HfTiSnS6 in R3, sheet, 1 monolayer
functional: MS1
remark: doubtful: it includes the strain energy of another functional's geometry
formation enthalpy: -1.08 eV atom⁻¹

LaAgOSe in P4/nmm
functional: vdW-DF2
formation enthalpy: -2.19 eV atom⁻¹

AgAu$_{3}$Sb in C2/c
functional: DFT (PBEsol)
formation enthalpy: 0.02 eV atom⁻¹

MnFeCoPd in P4mm
functional: PET-OMat-S (machine-learned potential)
remark: doubtful: it relaxed to a cell whose proportions differ from the given one's by over 8%
formation enthalpy: 0.03 eV atom⁻¹

Cd5SeTe4 in I-4
functional: SCAN
remark: doubtful: it includes the strain energy of another functional's geometry
formation enthalpy: -0.52 eV atom⁻¹

Sc5Co2In4 in Pbam
functional: DFT (LDA)
remark: doubtful: it includes the strain energy of another functional's geometry
formation enthalpy: -0.53 eV atom⁻¹

Ta$_{2}$Sn$_{3}$S$_{7}$Se$_{3}$ in Cm
functional: r2SCAN+D3(BJ)
formation enthalpy: -0.74 eV atom⁻¹

GeAsSe in C2/m
functional: PET-OMAD-S+D3(BJ) (machine-learned potential)
formation enthalpy: -0.09 eV atom⁻¹

Mo2Pd3 in I4/mmm
functional: DFT (r2SCAN)
formation enthalpy: -0.03 eV atom⁻¹

SrMg$_{2}$Rh in R3m
functional: hybrid DFT (HSE06)
remark: doubtful: it includes the strain energy of another functional's geometry
formation enthalpy: -0.30 eV atom⁻¹

Pd2Au6Al in C2/m
functional: r2SCAN+SOC
remark: doubtful: it includes the strain energy of another functional's geometry
formation enthalpy: -0.24 eV atom⁻¹

Ti$_{3}$Co$_{2}$Au$_{3}$ in P$\bar{6}$2m
functional: DFT (LDA)
remark: doubtful: it includes the strain energy of another functional's geometry
formation enthalpy: -0.48 eV atom⁻¹

SnGe2SiS8 in P-4
functional: DFT (r2SCAN)
formation enthalpy: -0.50 eV atom⁻¹

RuS in P4/nmm, sheet, 1 layer
functional: vdW-DF2
formation enthalpy: -0.33 eV atom⁻¹

Ba$_{2}$ScTiO$_{6}$ in Fm$\bar{3}$m
functional: DFT (PBEsol)
formation enthalpy: -3.08 eV atom⁻¹

PdCu$_{8}$ in I4/mmm
functional: DFT (PBEsol)
formation enthalpy: -0.04 eV atom⁻¹

BaMgGe in Pnma
functional: DFT (r2SCAN)
formation enthalpy: -0.59 eV atom⁻¹

ScCo$_{2}$BSi in I4mm
functional: rev-vdW-DF2
remark: doubtful: it includes the strain energy of another functional's geometry
formation enthalpy: -0.71 eV atom⁻¹

Pd$_{5}$Sn in C2/m
functional: DFT (r2SCAN)
formation enthalpy: -0.36 eV atom⁻¹

Ti$_{3}$V$_{2}$C$_{5}$ in C2/m
functional: optB88-vdW
remark: doubtful: it includes the strain energy of another functional's geometry
formation enthalpy: -0.80 eV atom⁻¹

NbNi2 in I4/mmm
functional: r2SCAN+rVV10
remark: doubtful: it includes the strain energy of another functional's geometry
formation enthalpy: -0.21 eV atom⁻¹

Zn3CuSn3SiP8 in C2
functional: WC
remark: doubtful: it includes the strain energy of another functional's geometry
formation enthalpy: -0.14 eV atom⁻¹

Ba$_{2}$ZnO$_{3}$ in C2/c
functional: r2SCAN+rVV10
remark: doubtful: it includes the strain energy of another functional's geometry
formation enthalpy: -2.52 eV atom⁻¹

RbCl2 in I4/mmm
functional: DFT (r2SCAN)
formation enthalpy: -1.54 eV atom⁻¹